First-principles data

NiPtCo6 [P4/nmm, No. 129] by SevenNet-0 (machine-learned potential) -> bulk modulus 196 GPa
SrScNi2Ga2 [P-3m1], on the lattice of SrScPt2Ga2 by SevenNet-l3i5 (machine-learned potential) (remark: doubtful: a control may not isolate what it is meant to, or may not be quite as described) -> bulk modulus 37 GPa
ordered Sr0.25Ca0.75O3 [C2, No. 5] by SevenNet-l3i5 (machine-learned potential) -> bulk modulus 67 GPa
RbLiTeBr4Cl2 [C2, No. 5] by MACE-MPA-0+D3(BJ) (machine-learned potential) -> bulk modulus 13 GPa
yttrium oxybromide [R-3m, No. 166], on the lattice of YOCl by HSE06+D3 -> bulk modulus 69 GPa
Mg3LuTe4 [Cmmm] by PET-OMat-S (machine-learned potential) -> bulk modulus 42 GPa
BaCa2Zn2CdSn [R3m, No. 160] by PET-OMAD-S (machine-learned potential) -> bulk modulus 31 GPa
Au2SnSb [Pmc21, No. 26] by PET-OMat-S (machine-learned potential) -> bulk modulus 77 GPa
Ni5Ag4 [I4/mmm, No. 139] by PET-OMat-S (machine-learned potential) -> bulk modulus 130 GPa
BeTiIrAl [F-43m, No. 216] by PET-OMat-S (machine-learned potential) -> bulk modulus 177 GPa
CrSn2TaO8 [Immm] by PBEsol -> bulk modulus 210 GPa
Lu5Se4O [I4/mmm, No. 139] by SevenNet-l3i5 (machine-learned potential) -> bulk modulus 72 GPa
B2 ScRu by PBEsol -> bulk modulus 157 GPa
HfTa3SiC2 [Cmcm] by PBEsol -> bulk modulus 242 GPa
CrCoFe6 [I4/mmm, No. 139] by PET-OMat-S (machine-learned potential) -> bulk modulus 142 GPa
Lu2Mn2O3Se2 [I4/mmm] by PET-OMat-S (machine-learned potential) (remark: not the ground state) -> bulk modulus 83 GPa
C42H24N16S2 [P-1, No. 2] by rVV10 -> bulk modulus 15 GPa
Ga2Al4AsBi5 [P3m1, No. 156] by PET-OMAD-S (machine-learned potential) -> bulk modulus 44 GPa
Ni5CuIn4 [P4/mmm, No. 123] by MACE-MPA-0 (machine-learned potential) -> bulk modulus 125 GPa
ordered Sc0.25In0.5Al0.25N [I4/mmm, No. 139] by MACE-MPA-0 (machine-learned potential) -> bulk modulus 199 GPa
ZnAl2SnN4 [Pm, No. 6] by PET-OMAD-S (machine-learned potential) -> bulk modulus 168 GPa
RhInCu2 [Pmm2] by PBEsol -> bulk modulus 152 GPa
GdMnTiSn2 [I-4m2] by MACE-MPA-0 (machine-learned potential) (remark: not the ground state) -> bulk modulus 70 GPa
Zn2Hg2STe3 [R3m] by Stillinger-Weber (force field) -> bulk modulus 51 GPa
CrAu7 [P4/mmm, No. 123] by PET-OMat-S (machine-learned potential) -> bulk modulus 120 GPa
ordered Zr0.5Ti0.5NiSi [R3m, No. 160] by HSE06 -> bulk modulus 167 GPa
Zr3Ga [Pm-3m] by SevenNet-0 (machine-learned potential) -> bulk modulus 101 GPa
Ni2CuIn4 [R-3m, No. 166], on the lattice of Ni2CuSn4 by r2SCAN -> bulk modulus 90 GPa
KTlCdSnTe4 [I222, No. 23] by r2SCAN -> bulk modulus 21 GPa
VMn [Imma, No. 74] by PET-OMat-S (machine-learned potential) -> bulk modulus 206 GPa
MnCo2PdNi4 [P-4m2, No. 115] by SevenNet-l3i5 (machine-learned potential) -> bulk modulus 194 GPa
MoPdPt [Cmmm, No. 65] by PBEsol -> bulk modulus 259 GPa